Formula, Symmetry, System, Method, Remark, Energy cost of the most favourable interchange of two atoms of different species [eV]
Hf5Ru3, "P4/mmm, no. 123", -, r²SCAN, -, 1.68
ScNi3, R-3m, -, r²SCAN, -, 1.67
Fe2Co3Si, "P-3m1, no. 164", elements: metals, r²SCAN, -, 0.32
Ga3Sn4Sb3O20, "Cmm2, no. 35", elements: metals, LDA, -, 0.07
CsThCuPo3, "Cmcm, no. 63", elements: metals, r2SCAN+rVV10, another defect is cheaper, 2.01
Co2HfGe, "Pnma, no. 62", -, r²SCAN, -, 1.24
Ca4MnSi3, "I4/mcm, no. 140", elements: metals, r²SCAN, -, 0.50
Rb2AgTaO4, "P4/mmm, no. 123", elements: metals, r²SCAN, -, 2.12
WPt3, "C2/m, no. 12", elements: metals, r²SCAN, -, -0.04
ordered MgTe0.25Se0.75, "R-3m, no. 166", elements: metals, r2SCAN+rVV10, -, 7.27
Aurivillius-phase barium bismuth titanate, "Cmc21, no. 36", elements: metals, r²SCAN, -, 0.12
Ba2HoGaSe5, "Cmc21, no. 36", elements: metals, HSE, -, 1.38